Simulation summary

Crystal	Case	Functional	Remark	Result
one Cs atom on free-standing graphene with a Stone-Wales defect	where it lands	r2SCAN+rVV10	the atom heals the defect	Bader charge of Cs 0.90 e; shortest Cs-C distance 3.23 Å
extra H atom at an interstitial site in an amorphous SiO2 stack between TiN(001) electrodes, O-enriched by 1.7 per nm²	located in the electrode at a distance of 3.2 Å from interface #1, areal concentration 8.6×10¹³ cm⁻²	DFT-PBEsol	one site in one model; not checked against measurements	formation energy at the electrode's Fermi level (against H2 molecules) 2.05 eV
H-covered Ge(111)	band of the bend of GeH bonded to three Ge (2 modes per cell) at the reacting site before the step GeH3(g) + H* → GeH4(g) (at a surface Ge atom), 1.2 nm² cell	r2SCAN+rVV10	not checked against measurements; this method's intensities are noisy on Si and Ge, and weak ones by twofold or more	infrared intensity (per cell, field normal to the surface) 0.3 km/mol
1T'-MoTe2	geometry optimized at the r²SCAN level, axis convention b < a < c	HSE06 + Boltzmann transport with a constant mean free path	the same calculation in r2SCAN missed its lab check; without dispersion, so weakly bound layers or chains may lie too far apart; its Fermi surface is small, so slight doping could change this greatly; so anisotropic that a polycrystal's value can lie far from the mean	ordinary weak-field Hall coefficient at 295 K (negative if electron-like) (averaged over directions) -82.4 ×10⁻¹⁰ m³/C
2H-WSe2	magnesium on the tungsten site	G0W0@r2SCAN + r2SCAN+rVV10 relaxation energies	not converged with the cell's size; not checked against measurements	transition level above valence band (0/-1) 0.34 eV
gas-phase reaction InMe2(OH) → InMe2 + OH	-	a collision-limit estimate on CCSD(T)//PBE0-D3(BJ)	not checked against measurements	log10 of an upper bound on the high-pressure rate constant in s⁻¹ (200 °C) -25.5; log10 of an upper bound on the high-pressure rate constant in s⁻¹ (300 °C) -17.9; log10 of an upper bound on the high-pressure rate constant in s⁻¹ (400 °C) -12.6
[Ru(NH2OH)(H2O)5]³⁺(aq)	octahedral, doublet, ligand bound by 1 amine N, protonated at O on N; ligand, in any protonation state: hydroxylamine	ωB97M-V/SMD//B3LYP-D4 with no outer waters	-	HOMO energy -10.855 eV; LUMO energy (may be a diffuse state) -1.808 eV; continuum solvation energy -1930.7 kJ/mol; dipole moment (about the center of mass) 2.97 D
the transition state of the gas-phase ligand exchange AlH(CH3)2 + SiH2Cl2 → Al(CH3)2Cl + SiH3Cl	singlet path	ωB97X-D3(BJ)	-	magnitude of the imaginary frequency 226 cm-1; Al-Si distance (additional bond between the two reactants) 2.90 Å; Al-Si Mayer bond order (additional bond between the two reactants) 0.18; total Hirshfeld charge on the first reactant's atoms 0.04 e